Simulation summary

interstitial F in a stack of monoclinic HfO2(010) between TiN(001) electrodes with 7.5 more O per nm² (2.4 Å inside the electrode from interface 1, 9.4×10¹³ per cm²) was studied in GGA-PBEsol (remark: one site in one model; the defect moves or rebonds away from this site; includes a wider rearrangement of the stack; not checked against measurements), where its formation energy with E_F at the electrode Fermi level, relative to F2 molecules equals -1.25 eV.
C on O's site in a stack of monoclinic HfO2(010) between Mo(110) electrodes (site in the monoclinic-phase HfO2 film with 3 Hf bonds, 9.8 Å from the electrode's outermost plane at interface 1, 9.4×10¹³ cm⁻²) was studied in HSE (remark: one site in one model; a lone defect's would differ; not checked against measurements), where its formation energy for an electron chemical potential equal to the electrode Fermi level, using graphite and gas-phase O2 molecules as references equals 7.98 eV.